Calculated properties

DFT (PBE) predicts that ordered Cd0.5Zn0.5Te in P-4m2, No. 115 (uniaxially strained by -1.6% along [001]) has a hole effective mass m_h* harmonically averaged over directions of 0.160 m_0, a strain energy per atom of 0.871 meV per atom and a σ_uniaxial (tensile > 0) of -0.468 GPa.

PBE+D3(BJ) gives Ga2Al2SbAs3 in Cm a calculated direct band gap of 0.764 eV.

LDA (VWN)+SOC gives NbTiC2 in P4/mmm, No. 123 a N(E) within ~0.2 eV of E_F of 0.330 states/eV per atom and an average band velocity magnitude at E_F of 6.269 10⁵ m/s.

Tersoff (force field) predicts that ordered Ge0.875Si0.125 in Pmm2, No. 25 (+3% biaxial strain parallel to (100), zero out-of-plane strain) (remark: without LO-TO splitting) has a top zone-centre optical mode of 391 1/cm.

GW (G₀W₀@PBEsol) gives zinc-blende hafnium monocarbide a calculated bandgap of 0.65 eV.

DFT (PBEsol) gives CrTiTe2 in P-3m1, No. 164 a N(E) within ~0.2 eV of E_F of 0.649 states/eV per atom, an average band velocity magnitude at E_F of 2.541 10⁵ m/s, a spin polarization P close to the Fermi level of -0.06 % and a maximum site-projected spin moment of 3.598 Bohr magnetons.

DFT (LDA) gives SnIn5 in R32, No. 155 (under biaxial strain of +2% in the (0001) plane) (remark: doubtful: the k-mesh, or the interpolation on it, may be too coarse) a N(E) within ~0.2 eV of E_F of 0.486 states/eV per atom.

SevenNet-0 (machine-learned potential) predicts that ordered Mg0.5Zn0.5O in Cm, No. 8 has a volume of 12.3 Å^3/atom.

rev-vdW-DF2 predicts that MgSn2S3 in P4/nmm, No. 129 has a volume of 25.7 Å^3/atom.

DFT (PBEsol) predicts that Au2AlSn in P-6m2 (-2.25% uniaxial strain along [0001]) has a lowest optical-branch frequency at the BZ center (negative for an imaginary mode) of 43.89 1/cm.

DFT (PBEsol) gives ordered Mg0.75Zn0.25Se in Pm-3m, No. 221 (remark: doubtful) a N(E) within ~0.2 eV of E_F of 0.061 states/eV per atom.

DFT (PBEsol) gives InHg2AgY4 in R-3m, No. 166 a N(E) within ~0.2 eV of E_F of 1.042 states/eV per atom, a modulus of rigidity (Hill average) of 27.18 GPa, a Hill-averaged Young's modulus of 72.37 GPa, an elastic stiffness constant C11 of 116.2 GPa, an elastic stiffness constant C12 of 54.84 GPa and an elastic stiffness constant C13 of 44.76 GPa.

HSE06@PBE predicts that trisilicon tetranitride in Fd-3m, No. 227 (lattice fixed to that of Ge3N4) has a calculated bandgap of 3.94 eV. When unstrained Si3N4 (amorphous) is measured, the band gap is 5.0 eV (stoichiometric).

HSE06@PBE gives Y4S5O in Cm, No. 8 (lattice fixed to that of La4S5O) a calculated bandgap of 3.27 eV.

SevenNet-0 (machine-learned potential) gives Al8Cu3Rh in C2, No. 5 a formation enthalpy of -0.35 eV/atom.

DFT (PBE) gives GeSi2O6 in C2, No. 5 (under biaxial strain of +1.5% in the (010) plane) a volume of 14.0 Å^3/atom.